First-principles data

Calculations on Al2GeAs (P-4m2) with DFT (r2SCAN) yield a net moment of 0.00 μB per atom.

With DFT (r2SCAN), we obtain for BaNi9P5 (P63/mmc) a net moment of 0.00 μB per atom.